{"formula": "Bi4SbAs3Se6Te6", "sg": "Pm", "xc": "PET-OMat-S+D3(BJ) (machine-learned potential)", "average volume per atom [Å3/atom]": 28.3}
{"formula": "BST50", "sg": "I4mm", "case": "N replacing O (site 2 of 2), 8.33% N", "xc": "DFT-PBEsol", "total spin moment ms of the cell [μB]": 1, "largest local spin magnetic moment μ_spin [μB]": 0.542}
{"formula": "In2GaAl2Sb5", "sg": "Cm", "xc": "DFT-PBE", "average volume per atom [Å3/atom]": 32.5}
{"formula": "(1 1 0)-oriented B2 nickel monoaluminide surface", "sg": "Pm-3m", "case": "14.2 Å film", "measured": "bulk NiAl (CsCl structure, Pm-3m): band gap 0 eV (metallic, no gap)", "xc": "DFT-PBE", "computed band-gap energy [eV]": 0.00}
{"formula": "(10-10)-oriented AuFeTe2 surface", "sg": "P-3m1", "case": "7.2 Å film", "xc": "DFT-PBEsol", "remark": "doubtful", "mean distance to the closest neighbouring atom [Å]": 2.597, "distance between the top and bottom atomic planes of the slab [Å]": 5.773, "minimum interatomic distance [Å]": 2.518}
{"formula": "InGa3AlP5", "sg": "R3m", "case": "(11-20) surface, 7.8 Å film", "xc": "DFT-r2SCAN", "electron affinity χ [eV]": 4.06}
{"formula": "chalcopyrite CuTlSe2", "measured": "a = 5.844, c = 11.65 Å (chalcopyrite, L.T., 298 K), density 7.11 g/cm³ (chalcopyrite, L.T.)", "xc": "DFT-r2SCAN", "cell length a [Å]": 5.891, "cell parameter along the c axis [Å]": 11.85, "ρ_calc [g/cm3]": 6.878, "mean distance to the closest neighbouring atom [Å]": 2.488, "minimum interatomic distance [Å]": 2.410}
{"formula": "scheelite-type barium tungstate", "case": "neutral Ba vacancy defect, 24-atom cell", "xc": "DFT-PBE", "remark": "doubtful", "computed largest gap near EF [eV]": 2.974}
{"formula": "(0 1 0)-oriented silver copper sulfide surface", "sg": "Cmcm", "case": "13.7 Å film", "xc": "PBE+D3(BJ)", "ionization potential (IP) [eV]": 4.80}
{"formula": "PtSeTe", "sg": "P3m1", "case": "neutral Pt self-interstitial, 27-atom cell, from the pure elements", "xc": "DFT-PBE", "remark": "doubtful: it includes the strain energy of another functional's geometry", "formation energy [eV]": 2.16}
{"formula": "MgZnSe2", "sg": "P3m1", "xc": "DFT-PBEsol", "CBM effective mass [m_e]": 0.13}
{"formula": "Re18SeN5", "sg": "R3", "case": "far pair", "xc": "DFT-PBEsol", "density of states within about 0.4 eV of the Fermi energy [states/eV per atom]": 0.434}
{"formula": "Ti5CoIn2N2", "sg": "I4/mmm", "xc": "DFT-PBEsol", "remark": "not the ground state", "ΔHf [eV atom⁻¹]": -0.85}
{"formula": "BP", "case": "(110) film, about 11 Å thick, with Sb for the outermost P", "xc": "DFT-PBE", "mean distance to the closest neighbouring atom [Å]": 1.964, "thickness between the outermost atoms [Å]": 10.81, "nearest-neighbour distance from a substitution site to the rest of the slab [Å]": 2.171}
{"formula": "Nb2WMoS8", "sg": "Pmm2", "case": "neutral Mo-on-S antisite (site 2 of 4), 24-atom cell", "xc": "rev-vdW-DF2", "density of states within about 0.4 eV of the Fermi energy [states/eV per atom]": 0.460}
{"formula": "GeBiSbTe4", "sg": "R3m", "case": "sheet, 2 layers", "xc": "DFT (LDA)", "remark": "doubtful", "electron affinity χ [eV]": 5.36}